Relaxed structures from a DFT study of Ge on Si's site at the C core of the Frank partial of vacancy type in SiC (P63mc)

They can include metastable forms and reference structures, such as a clean host or a free molecule. Learned potentials proposed many of the starting structures, and made any amorphous part.

The defect in the dipole's cell (C360GeSi359), relaxed in r2SCAN:
720
Lattice="15.9459 -19.0004 0.0069 16.0182 19.0004 0.1043 0 0 12.3107" pbc="T T T"
Si 19.473 -8.435 0.049
C 21.252 -8.997 0.052
C 14.197 -6.49 0.051
C 19.481 -6.547 0.072
Si 15.983 -5.931 0.069
Si 21.236 -5.867 0.075
C 16.033 -4.06 0.106
C 21.254 -4 0.095
C 10.712 -3.699 0.068
Si 12.566 -3.352 0.104
Si 17.798 -3.438 0.111
C 8.98 2.871 0.118
Si 21.249 3.991 0.148
C 10.688 5.604 0.117
Si 7.116 5.746 0.066
C 16.011 5.93 0.124
C 21.276 5.852 0.107
Si 12.458 6.375 0.12
Si 17.771 6.571 0.116
C 7.126 7.654 0.065
C 12.468 8.253 0.097
C 17.768 8.464 0.091
Si 10.659 8.681 0.087
Si 15.991 9.078 0.091
C 10.662 10.562 0.065
C 17.88 -1.565 0.152
C 12.777 -1.539 0.186
Ge 11.001 -0.899 0.241
Si 16.141 -0.937 0.163
Si 21.361 -0.914 0.152
C 16.128 0.929 0.195
Si 14.391 1.55 0.21
Si 19.541 1.551 0.224
C 14.295 3.41 0.164
C 19.494 3.422 0.158
Si 10.734 3.744 0.156
Si 16.033 4.056 0.155
C 21.278 0.916 0.306
C 11.032 0.967 0.299
Si 9.213 1.031 0.394
Si 6.348 0.232 1.223
C 4.487 -0.357 1.343
C 25.258 0.461 1.345
C 7.99 -3.322 1.403
C 2.624 -2.901 1.442
Si 4.453 -2.306 1.416
Si 0.786 0.324 1.423
C 16.78 -16.753 1.467
C 18.616 -14.201 1.519
C 13.232 -14.037 1.499
Si 15.03 -13.488 1.512
Si 20.405 -13.519 1.547
C 15.041 -11.57 1.542
C 9.73 -11.097 1.517
Si 13.285 -10.822 1.536
C 7.944 -8.385 1.5
Si 11.513 -8.146 1.538
C 6.161 -5.676 1.475
Si 7.966 -5.226 1.46
Si 24.23 -1.104 1.539
C 30.89 -0.306 1.535
Si 27.184 0.532 1.478
C 6.345 2.286 1.479
Si 2.662 2.877 1.468
C 20.4 -11.589 1.574
Si 18.607 -10.997 1.561
C 18.598 -9.097 1.581
C 13.265 -8.93 1.555
C 23.924 -8.748 1.601
Si 16.83 -8.458 1.577
Si 22.118 -8.307 1.596
C 16.845 -6.568 1.605
C 22.118 -6.439 1.611
C 11.52 -6.264 1.556
Si 18.611 -5.938 1.615
Si 13.342 -5.837 1.595
Si 23.865 -5.712 1.601
C 18.648 -4.065 1.644
C 13.404 -3.991 1.644
C 23.845 -3.892 1.598
Si 20.398 -3.405 1.643
Si 9.806 -3.016 1.621
Si 25.498 -2.978 1.592
C 29.108 -2.934 1.565
C 27.364 2.522 1.561
Si 29.186 3.027 1.574
Si 8.035 3.31 1.633
Si 23.877 3.801 1.577
C 8.027 5.22 1.619
C 23.932 5.648 1.588
Si 25.753 6.005 1.6
Si 9.776 6.097 1.647
Si 20.415 6.509 1.644
C 9.796 7.981 1.629
Si 7.981 8.373 1.606
C 15.123 8.423 1.635
C 20.417 8.391 1.621
Si 23.993 8.725 1.608
Si 13.329 8.941 1.631
Si 18.655 9.078 1.625
C 13.319 10.841 1.608
C 18.64 10.976 1.606
Si 11.51 11.297 1.602
Si 22.2 11.415 1.601
Si 16.857 11.633 1.604
C 11.495 13.213 1.589
C 16.839 13.556 1.582
Si 13.216 14.087 1.58
Si 18.636 14.174 1.575
Si 14.969 16.755 1.553
Si 15.188 -3.42 1.653
C 15.296 -1.556 1.707
C 20.495 -1.544 1.685
Si 13.574 -0.918 1.734
Si 18.736 -0.938 1.696
Si 16.961 1.561 1.734
C 11.682 3.329 1.711
C 16.897 3.438 1.697
C 22.093 3.36 1.691
Si 13.413 3.992 1.699
Si 18.642 4.055 1.692
C 13.373 5.843 1.664
C 18.641 5.932 1.659
Si 15.126 6.537 1.659
C 13.57 0.925 1.758
C 18.699 0.927 1.753
Si 11.831 1.515 1.816
C 9.908 -1.192 1.868
Si 22.168 1.515 1.883
C 8.754 -0.069 2.056
C 7.271 -0.556 2.614
Si 24.478 1.276 2.831
Si 7.176 -2.509 2.898
Si 3.562 0.305 2.916
C 14.039 -16.691 3.003
Si 15.871 -16.098 3.012
C 15.912 -14.173 3.046
Si 12.381 -13.296 3.043
Si 8.846 -7.847 3.039
C 8.832 -5.948 3.017
Si 5.31 -4.947 3.006
C 5.342 -3.004 2.966
C 1.715 -0.325 2.952
C 28.057 -0.269 3.039
C 3.584 2.237 2.998
Si 5.402 2.908 3.026
Si 17.712 -13.556 3.061
C 17.716 -11.638 3.093
C 12.383 -11.383 3.07
Si 15.942 -10.97 3.087
Si 21.263 -10.886 3.121
Si 10.636 -10.567 3.06
C 15.936 -9.075 3.109
C 21.252 -8.997 3.13
C 10.599 -8.676 3.07
Si 14.179 -8.368 3.102
Si 19.473 -8.436 3.127
Si 24.798 -8.042 3.141
C 14.198 -6.491 3.13
C 24.8 -6.171 3.139
Si 15.983 -5.931 3.148
Si 10.661 -5.572 3.096
Si 26.521 -5.27 3.134
C 10.71 -3.709 3.148
Si 22.992 -3.317 3.136
C 26.493 -3.34 3.128
Si 28.157 -2.334 3.099
C 23.158 -1.421 3.111
Si 29.958 0.356 3.071
C 24.698 3.094 3.094
Si 26.543 3.326 3.111
C 5.381 4.871 3.079
C 26.601 5.249 3.135
Si 7.116 5.747 3.144
Si 23.074 6.331 3.139
C 7.126 7.654 3.143
C 23.076 8.206 3.145
C 10.662 10.562 3.143
C 21.303 10.847 3.143
C 15.973 10.982 3.147
Si 14.173 11.552 3.142
Si 19.537 11.587 3.141
C 14.146 13.494 3.122
C 19.526 13.507 3.119
Si 15.927 14.188 3.117
C 15.9 16.117 3.095
Si 17.724 16.751 3.083
C 19.481 -6.548 3.15
Si 21.236 -5.867 3.153
C 16.035 -4.061 3.186
C 21.254 -4 3.173
Si 17.798 -3.439 3.19
Si 12.55 -3.338 3.182
C 17.882 -1.566 3.232
Si 16.144 -0.936 3.245
Si 21.361 -0.914 3.23
C 8.989 2.867 3.197
C 14.296 3.41 3.242
C 19.494 3.422 3.235
Si 10.734 3.749 3.235
Si 21.249 3.991 3.225
Si 16.034 4.056 3.232
C 10.688 5.607 3.196
C 16.011 5.93 3.202
C 21.276 5.852 3.184
Si 12.458 6.375 3.198
Si 17.771 6.571 3.194
C 12.468 8.253 3.175
C 17.768 8.464 3.169
Si 10.659 8.681 3.165
Si 21.32 8.957 3.156
Si 15.991 9.078 3.169
C 12.694 -1.512 3.264
Si 10.982 -0.869 3.334
C 16.129 0.93 3.274
Si 14.392 1.55 3.288
Si 19.542 1.551 3.302
C 11.042 0.919 3.376
C 21.278 0.916 3.383
Si 9.221 1.027 3.478
Si 6.35 0.231 4.3
C 4.489 -0.357 4.421
C 25.258 0.461 4.423
C 16.78 -16.753 4.545
Si 7.969 -5.222 4.538
C 7.998 -3.315 4.482
C 2.625 -2.901 4.52
Si 4.453 -2.306 4.494
Si 0.786 0.324 4.5
Si 2.662 2.877 4.545
C 18.616 -14.201 4.596
C 13.232 -14.037 4.577
Si 15.03 -13.488 4.589
Si 20.405 -13.519 4.625
C 15.041 -11.57 4.62
C 9.73 -11.097 4.595
Si 18.607 -10.997 4.639
Si 13.285 -10.822 4.613
C 13.265 -8.931 4.633
C 7.944 -8.385 4.578
Si 11.514 -8.147 4.616
C 11.52 -6.265 4.634
C 6.164 -5.673 4.553
C 29.108 -2.934 4.643
Si 24.23 -1.104 4.617
C 30.89 -0.306 4.613
Si 27.184 0.532 4.555
C 6.347 2.286 4.556
C 27.364 2.522 4.639
Si 14.969 16.755 4.631
C 20.4 -11.589 4.651
C 18.598 -9.097 4.659
C 23.924 -8.748 4.678
Si 16.83 -8.458 4.655
Si 22.118 -8.307 4.674
C 16.845 -6.569 4.683
C 22.118 -6.439 4.688
Si 18.611 -5.938 4.693
Si 13.34 -5.832 4.67
Si 23.866 -5.712 4.678
C 18.649 -4.065 4.722
C 13.4 -3.983 4.717
C 23.845 -3.892 4.676
Si 15.185 -3.419 4.729
Si 20.399 -3.405 4.721
Si 9.817 -3.009 4.69
Si 25.498 -2.978 4.67
Si 29.186 3.027 4.651
Si 8.037 3.308 4.71
Si 23.878 3.802 4.655
C 8.028 5.219 4.696
C 23.932 5.648 4.666
C 13.372 5.841 4.741
C 18.641 5.932 4.736
Si 25.754 6.005 4.678
Si 9.776 6.098 4.725
Si 15.126 6.536 4.737
Si 20.415 6.509 4.721
C 9.796 7.981 4.707
Si 7.981 8.373 4.684
C 15.123 8.422 4.712
C 20.417 8.392 4.699
Si 23.994 8.725 4.685
Si 13.329 8.941 4.709
Si 18.655 9.078 4.703
C 13.319 10.841 4.685
C 18.64 10.977 4.684
Si 11.51 11.297 4.679
Si 22.201 11.417 4.679
Si 16.857 11.634 4.681
C 11.495 13.213 4.667
C 16.839 13.556 4.66
Si 13.216 14.087 4.658
Si 18.636 14.174 4.653
C 15.281 -1.554 4.778
C 20.495 -1.544 4.763
Si 13.554 -0.916 4.803
Si 18.737 -0.937 4.774
C 13.57 0.926 4.836
C 18.699 0.927 4.831
Si 16.962 1.562 4.812
C 11.681 3.322 4.785
C 16.898 3.439 4.775
C 22.093 3.36 4.768
Si 13.412 3.99 4.776
Si 18.643 4.056 4.77
C 9.951 -1.179 4.894
Si 11.83 1.508 4.889
Si 22.169 1.515 4.961
C 8.763 -0.067 5.126
C 7.28 -0.557 5.688
Si 24.478 1.276 5.909
C 5.344 -3.002 6.043
Si 7.179 -2.508 5.976
C 1.715 -0.324 6.03
Si 3.563 0.305 5.993
C 14.039 -16.691 6.081
Si 15.871 -16.098 6.09
C 15.912 -14.172 6.123
Si 17.711 -13.556 6.139
Si 12.381 -13.296 6.121
C 12.382 -11.383 6.148
Si 10.636 -10.567 6.137
C 10.599 -8.676 6.148
Si 8.846 -7.847 6.117
C 8.832 -5.948 6.095
Si 5.311 -4.946 6.084
C 28.057 -0.269 6.116
Si 29.958 0.356 6.149
C 3.584 2.237 6.076
Si 5.402 2.908 6.104
C 17.716 -11.637 6.171
Si 15.942 -10.97 6.164
Si 21.263 -10.886 6.199
C 15.935 -9.074 6.186
C 21.252 -8.998 6.207
Si 14.178 -8.366 6.179
Si 19.473 -8.436 6.204
Si 24.798 -8.042 6.218
C 14.197 -6.488 6.206
C 19.482 -6.548 6.228
C 24.8 -6.171 6.216
Si 15.983 -5.93 6.225
Si 21.236 -5.867 6.231
Si 10.661 -5.571 6.173
Si 26.521 -5.27 6.212
C 10.71 -3.707 6.223
Si 22.993 -3.317 6.214
C 26.493 -3.339 6.206
Si 28.157 -2.334 6.177
C 23.158 -1.421 6.188
C 24.698 3.094 6.172
Si 26.543 3.326 6.188
C 5.381 4.871 6.157
C 26.601 5.249 6.212
Si 7.116 5.746 6.221
Si 23.074 6.331 6.216
C 7.126 7.654 6.22
C 23.076 8.206 6.223
C 17.768 8.464 6.246
Si 10.659 8.681 6.242
Si 21.321 8.958 6.233
Si 15.991 9.078 6.246
C 10.663 10.562 6.221
C 21.303 10.848 6.22
C 15.973 10.981 6.224
Si 14.173 11.552 6.22
Si 19.537 11.587 6.218
C 14.146 13.494 6.2
C 19.527 13.508 6.196
Si 15.927 14.188 6.195
C 15.9 16.117 6.172
Si 17.725 16.751 6.16
C 16.033 -4.06 6.262
C 21.255 -4.001 6.251
Si 17.797 -3.438 6.267
Si 12.55 -3.336 6.26
C 17.876 -1.565 6.307
C 12.694 -1.51 6.344
Si 16.136 -0.936 6.318
Si 21.363 -0.914 6.307
C 8.989 2.865 6.275
C 14.296 3.41 6.32
C 19.494 3.422 6.313
Si 10.734 3.746 6.311
Si 21.25 3.991 6.303
Si 16.034 4.057 6.31
C 10.688 5.605 6.272
C 16.011 5.93 6.28
C 21.276 5.852 6.262
Si 12.458 6.375 6.275
Si 17.771 6.571 6.271
C 12.468 8.253 6.253
Si 10.983 -0.868 6.396
C 16.128 0.93 6.351
Si 14.392 1.55 6.365
Si 19.542 1.552 6.379
C 11.045 0.92 6.453
C 21.279 0.916 6.461
Si 9.223 1.025 6.555
Si 6.353 0.231 7.377
C 4.49 -0.357 7.498
C 25.258 0.461 7.5
C 16.78 -16.753 7.623
C 6.164 -5.673 7.63
Si 7.969 -5.222 7.616
C 7.998 -3.316 7.56
C 2.625 -2.901 7.597
Si 4.454 -2.305 7.571
Si 0.786 0.324 7.578
Si 27.184 0.532 7.633
C 6.347 2.286 7.634
Si 2.662 2.878 7.623
C 18.616 -14.201 7.674
C 13.232 -14.037 7.655
Si 15.03 -13.488 7.667
Si 20.405 -13.519 7.702
C 15.041 -11.57 7.697
C 20.4 -11.589 7.729
C 9.73 -11.097 7.673
Si 18.607 -10.997 7.717
Si 13.285 -10.822 7.691
C 18.598 -9.097 7.736
C 13.265 -8.93 7.71
Si 16.83 -8.458 7.732
C 7.944 -8.385 7.655
Si 11.513 -8.146 7.693
C 11.52 -6.264 7.712
Si 13.34 -5.832 7.747
Si 25.498 -2.978 7.748
C 29.108 -2.934 7.721
Si 24.23 -1.104 7.695
C 30.89 -0.306 7.69
C 27.364 2.522 7.717
Si 29.186 3.027 7.729
Si 23.878 3.802 7.732
C 23.932 5.648 7.743
C 11.495 13.213 7.744
C 16.839 13.556 7.737
Si 13.216 14.087 7.736
Si 18.636 14.174 7.73
Si 14.969 16.755 7.708
C 23.924 -8.748 7.756
Si 22.118 -8.307 7.751
C 16.845 -6.569 7.759
C 22.118 -6.439 7.766
Si 18.611 -5.938 7.77
Si 23.866 -5.712 7.756
C 18.649 -4.065 7.798
C 13.399 -3.982 7.795
C 23.845 -3.892 7.753
Si 15.184 -3.418 7.806
Si 20.399 -3.405 7.798
Si 9.817 -3.01 7.763
C 20.495 -1.545 7.839
Si 18.737 -0.937 7.849
Si 8.037 3.309 7.787
C 22.093 3.36 7.846
Si 18.643 4.056 7.847
C 8.028 5.219 7.773
C 13.372 5.841 7.819
C 18.641 5.932 7.814
Si 25.753 6.005 7.756
Si 9.776 6.098 7.802
Si 15.126 6.536 7.814
Si 20.415 6.509 7.799
C 9.796 7.981 7.784
Si 7.981 8.373 7.761
C 15.123 8.423 7.79
C 20.417 8.392 7.776
Si 23.993 8.725 7.763
Si 13.329 8.941 7.787
Si 18.655 9.078 7.78
C 13.319 10.841 7.763
C 18.64 10.977 7.761
Si 11.51 11.297 7.757
Si 22.201 11.417 7.757
Si 16.857 11.634 7.759
C 15.28 -1.554 7.855
Si 13.552 -0.915 7.882
C 13.57 0.927 7.914
C 18.699 0.928 7.908
Si 16.962 1.562 7.888
C 11.681 3.323 7.862
C 16.898 3.439 7.852
Si 13.412 3.99 7.853
C 9.95 -1.179 7.954
Si 11.83 1.509 7.966
Si 22.169 1.515 8.039
C 8.764 -0.068 8.2
C 7.28 -0.56 8.764
Si 24.478 1.276 8.987
C 5.342 -3.003 9.121
Si 7.177 -2.511 9.053
C 1.715 -0.324 9.107
Si 3.563 0.305 9.07
C 14.039 -16.691 9.158
Si 15.871 -16.098 9.167
C 15.912 -14.172 9.201
Si 17.711 -13.556 9.217
Si 12.381 -13.296 9.198
C 17.716 -11.637 9.248
C 12.383 -11.383 9.225
Si 15.942 -10.97 9.242
Si 10.636 -10.567 9.215
C 10.599 -8.676 9.226
Si 8.846 -7.848 9.195
C 8.831 -5.949 9.173
Si 10.66 -5.571 9.25
Si 5.31 -4.947 9.162
C 28.057 -0.269 9.194
Si 29.958 0.356 9.227
C 3.584 2.237 9.153
Si 5.402 2.908 9.181
C 24.698 3.094 9.25
C 5.381 4.871 9.234
C 15.9 16.117 9.25
Si 17.725 16.751 9.238
Si 21.263 -10.886 9.277
C 15.936 -9.075 9.264
C 21.252 -8.997 9.285
Si 14.178 -8.367 9.255
Si 19.473 -8.435 9.282
Si 24.798 -8.042 9.296
C 14.198 -6.491 9.282
C 19.481 -6.548 9.305
C 24.8 -6.171 9.294
Si 15.983 -5.931 9.301
Si 21.236 -5.867 9.308
Si 26.521 -5.27 9.29
C 16.035 -4.061 9.337
C 21.254 -4 9.328
C 10.708 -3.708 9.3
Si 17.798 -3.438 9.343
Si 12.549 -3.337 9.339
Si 22.992 -3.317 9.292
C 26.493 -3.339 9.283
Si 28.157 -2.334 9.255
C 23.158 -1.421 9.266
Si 26.543 3.326 9.266
C 26.601 5.249 9.29
C 10.688 5.606 9.349
Si 7.116 5.747 9.299
C 21.276 5.852 9.34
Si 23.074 6.331 9.294
Si 17.771 6.571 9.349
C 7.126 7.654 9.297
C 23.076 8.206 9.3
C 12.468 8.253 9.33
C 17.768 8.464 9.324
Si 10.659 8.681 9.32
Si 21.32 8.957 9.311
Si 15.991 9.078 9.324
C 10.662 10.562 9.298
C 21.302 10.847 9.298
C 15.973 10.982 9.302
Si 14.173 11.552 9.298
Si 19.537 11.587 9.296
C 14.146 13.494 9.277
C 19.526 13.507 9.274
Si 15.927 14.188 9.272
C 17.881 -1.565 9.382
C 12.69 -1.51 9.424
Si 16.143 -0.935 9.391
Si 21.362 -0.914 9.385
C 16.129 0.93 9.428
Si 14.392 1.551 9.442
C 8.988 2.867 9.351
C 14.296 3.41 9.397
C 19.494 3.422 9.391
Si 10.734 3.749 9.387
Si 21.249 3.991 9.381
Si 16.034 4.057 9.388
C 16.011 5.93 9.357
Si 12.458 6.375 9.353
Si 10.976 -0.866 9.461
C 11.042 0.921 9.53
C 21.278 0.916 9.539
Si 19.542 1.551 9.457
Si 9.219 1.028 9.629
Si 6.352 0.232 10.454
C 7.988 -3.325 10.637
Si 4.453 -2.305 10.648
C 4.488 -0.357 10.575
C 25.258 0.461 10.578
C 16.78 -16.753 10.7
C 13.232 -14.037 10.732
Si 15.03 -13.488 10.745
C 7.944 -8.385 10.734
C 6.16 -5.677 10.708
Si 7.965 -5.227 10.694
C 2.624 -2.901 10.675
Si 0.786 0.324 10.656
Si 27.184 0.532 10.711
C 6.346 2.286 10.711
Si 2.662 2.877 10.7
C 18.616 -14.201 10.752
Si 20.405 -13.519 10.78
C 15.041 -11.57 10.775
C 20.4 -11.589 10.807
C 9.73 -11.097 10.75
Si 18.607 -10.997 10.794
Si 13.285 -10.822 10.768
C 18.598 -9.097 10.814
C 13.265 -8.93 10.787
C 23.924 -8.748 10.834
Si 16.83 -8.458 10.81
Si 22.118 -8.307 10.829
Si 11.513 -8.146 10.771
C 16.845 -6.568 10.837
C 22.118 -6.439 10.844
C 11.52 -6.264 10.789
Si 18.611 -5.938 10.847
Si 13.342 -5.836 10.822
Si 23.865 -5.712 10.834
C 23.845 -3.892 10.831
Si 9.805 -3.016 10.836
Si 25.498 -2.978 10.825
C 29.108 -2.934 10.798
Si 24.23 -1.104 10.772
C 30.89 -0.306 10.768
C 27.364 2.522 10.794
Si 29.186 3.027 10.807
Si 23.877 3.801 10.81
C 23.932 5.648 10.821
Si 25.753 6.005 10.833
Si 7.981 8.373 10.839
Si 23.993 8.725 10.841
C 13.319 10.841 10.841
C 18.64 10.976 10.839
Si 11.51 11.297 10.835
Si 22.199 11.415 10.834
Si 16.857 11.633 10.836
C 11.495 13.213 10.822
C 16.839 13.556 10.815
Si 13.216 14.087 10.813
Si 18.636 14.174 10.808
Si 14.969 16.755 10.786
C 18.648 -4.065 10.876
C 13.404 -3.99 10.867
Si 15.188 -3.42 10.881
Si 20.398 -3.405 10.876
C 15.295 -1.555 10.925
C 20.495 -1.544 10.917
Si 13.573 -0.916 10.949
Si 18.736 -0.938 10.927
Si 8.034 3.311 10.863
C 11.681 3.327 10.937
C 16.897 3.438 10.93
C 22.093 3.36 10.924
Si 13.412 3.992 10.93
Si 18.642 4.056 10.925
C 8.027 5.22 10.85
C 13.373 5.842 10.897
C 18.641 5.932 10.892
Si 9.776 6.097 10.88
Si 15.126 6.537 10.892
Si 20.415 6.509 10.876
C 9.796 7.981 10.862
C 15.123 8.423 10.868
C 20.417 8.391 10.854
Si 13.329 8.941 10.865
Si 18.655 9.078 10.858
C 9.906 -1.182 10.992
C 13.569 0.926 10.991
C 18.699 0.927 10.986
Si 11.83 1.515 11.041
Si 16.961 1.561 10.966
Si 22.168 1.515 11.116
C 8.753 -0.064 11.27
C 7.273 -0.557 11.845
Si 7.175 -2.512 12.131
Si 3.562 0.305 12.147
Si 24.478 1.276 12.064
C 14.039 -16.691 12.236
Si 15.871 -16.098 12.245
Si 5.309 -4.948 12.239
C 5.341 -3.003 12.199
C 1.714 -0.325 12.185
C 3.584 2.237 12.231
C 15.912 -14.172 12.279
Si 17.712 -13.556 12.294
Si 12.381 -13.296 12.276
C 17.716 -11.637 12.326
C 12.383 -11.383 12.303
Si 15.942 -10.97 12.32
Si 10.636 -10.567 12.292
C 15.935 -9.075 12.342
C 10.599 -8.676 12.303
Si 14.178 -8.367 12.334
Si 8.846 -7.847 12.272
C 8.832 -5.948 12.25
Si 10.661 -5.567 12.328
Si 28.157 -2.334 12.332
C 23.157 -1.421 12.344
C 28.057 -0.269 12.272
Si 29.958 0.356 12.304
Si 5.402 2.908 12.258
C 24.698 3.094 12.327
Si 26.543 3.326 12.344
C 5.382 4.871 12.312
C 15.9 16.117 12.328
Si 17.724 16.751 12.316
Si 21.264 -10.886 12.354
Si 24.798 -8.042 12.374
C 24.799 -6.171 12.372
Si 26.521 -5.27 12.367
Si 22.992 -3.317 12.369
C 26.493 -3.339 12.361
C 26.601 5.249 12.368
Si 23.074 6.331 12.372
C 23.076 8.205 12.378
Si 21.32 8.957 12.389
C 21.302 10.846 12.376
C 15.973 10.982 12.38
Si 14.173 11.552 12.375
Si 19.536 11.587 12.374
C 14.146 13.494 12.355
C 19.525 13.507 12.351
Si 15.927 14.188 12.35
